DFT (r2SCAN) run on indium gallium arsenide InGaAs₂ in C222, no. 21, neutral In-on-As antisite (In_As) (site 2 of 2), 24-atom simulation cell finished: average outward relaxation of the first-neighbor shell around the defect = 0.119 Å, largest displacement magnitude among host-lattice atoms = 0.177 Å
DFT (r2SCAN) run on NbW₄Mo intermetallic in P3m1, no. 156, neutral vacant W site (Va_W) (next to 3 Mo, 2 Nb and 3 W), 36-atom simulation cell finished: average outward relaxation of the first-neighbor shell around the defect = -0.035 Å, largest displacement magnitude among host-lattice atoms = 0.077 Å
DFT (r2SCAN) run on BeHg₃Se₂Te₂ in Pmm2, no. 25, neutral Hg-on-Te antisite (Hg_Te) (next to 4 Hg), 32-atom simulation cell finished: average outward relaxation of the first-neighbor shell around the defect = -0.014 Å, largest displacement magnitude among host-lattice atoms = 0.768 Å
DFT (r2SCAN) run on W₃Mo₃RhPt intermetallic in P-4m2, no. 115, neutral vacant Pt site (Va_Pt), 32-atom simulation cell finished: average outward relaxation of the first-neighbor shell around the defect = -0.047 Å, largest displacement magnitude among host-lattice atoms = 0.076 Å
DFT (r2SCAN) run on BaPd2Al in R-3m, neutral Pd-on-Al antisite, 52-atom cell finished: average outward relaxation of the first-neighbor shell around the defect = 0.076 Å, largest displacement magnitude among host-lattice atoms = 0.105 Å
DFT (r2SCAN) run on TeO3 in P6322, neutral O vacancy, 48-atom cell finished: average outward relaxation of the first-neighbor shell around the defect = 0.061 Å, largest displacement magnitude among host-lattice atoms = 0.229 Å
DFT (r2SCAN) run on gold aluminum phosphide Au₄AlP₁₀ in R3m, no. 160, neutral vacant Au site (Va_Au) (4-fold site), 30-atom simulation cell finished: average outward relaxation of the first-neighbor shell around the defect = -0.147 Å, largest displacement magnitude among host-lattice atoms = 0.163 Å
DFT (r2SCAN) run on Au₉AgIn₂ intermetallic in P4/mmm, no. 123, neutral Ag-on-Au antisite (Ag_Au) (site 3 of 4), 24-atom simulation cell finished: average outward relaxation of the first-neighbor shell around the defect = -0.010 Å, largest displacement magnitude among host-lattice atoms = 0.018 Å